First-principles data

Formula	Method	Remark	Shortest Ta-N distance (adsorbate Ta, surface N) [Å]	Minimum Ta(ads)-Ta(surf) bond distance [Å]	Shortest C-Ta distance (adsorbate C, surface Ta) [Å]	Shortest H-Ta distance (adsorbate H, surface Ta) [Å]	Shortest N-Ta distance (adsorbate N, surface Ta) [Å]	Adsorbate Ta–C bond length [Å]
Ta(CH3)(NH)Cl(ads) on nitrogen-terminated ε-TaN(10-11)	rev-vdW-DF2	some starts fell apart, so it may be short-lived	2.10	2.77	2.45	2.12	2.17	2.21